Compound; Case; Functional; Remark; Stable charge across the gap of Si0.5Ge0.5 [e]
Si dangling bond (backed by two Si and one Ge) with added F near the interface of HfO2/SiO2 on Si0.5Ge0.5(001) strained to Si; 0.6 Å into the Si0.5Ge0.5 from interface 4, lower (001) face of Si0.5Ge0.5 against SiO2; HSE06 hybrid DFT; "one site in one model; shallow levels aren't counted; a lower structure may be missing"; 0.00